{"formula": "V3CoNi2", "sg": "P4/mmm", "xc": "DFT (r2SCAN)", "energy width ΔE of the hyperbolic window [eV]": 0.00, "average interband ε₂ between 800 and 2500 nm": 47}
{"formula": "La5RuPt2", "sg": "C2/m", "xc": "DFT (r2SCAN)", "energy width ΔE of the hyperbolic window [eV]": 0.00, "average interband ε₂ between 800 and 2500 nm": 37}
{"formula": "Ta4Mo", "sg": "I4/m, No. 87", "xc": "DFT (r2SCAN)", "energy width ΔE of the hyperbolic window [eV]": 0.00, "average interband ε₂ between 800 and 2500 nm": 38}
{"formula": "ordered PdIn0.5Al0.5", "sg": "P4/mmm, No. 123", "xc": "DFT (r2SCAN)", "energy width ΔE of the hyperbolic window [eV]": 0.00, "average interband ε₂ between 800 and 2500 nm": 4.7}
{"formula": "Ti3Ta2Mn3", "sg": "Immm", "xc": "DFT (r2SCAN)", "energy width ΔE of the hyperbolic window [eV]": 0.00, "average interband ε₂ between 800 and 2500 nm": 38}
{"formula": "Mg2Ni2AgZn5", "sg": "P4/mbm, No. 127", "xc": "DFT (r2SCAN)", "energy width ΔE of the hyperbolic window [eV]": 0.00, "average interband ε₂ between 800 and 2500 nm": 52}
{"formula": "SmTe3", "sg": "Cmcm, No. 63", "xc": "r2SCAN+rVV10", "energy width ΔE of the hyperbolic window [eV]": 1.91, "average interband ε₂ between 800 and 2500 nm": 17}
{"formula": "Ba2AuIn2", "sg": "C2/m, No. 12", "xc": "DFT (r2SCAN)", "energy width ΔE of the hyperbolic window [eV]": 0.00, "average interband ε₂ between 800 and 2500 nm": 24}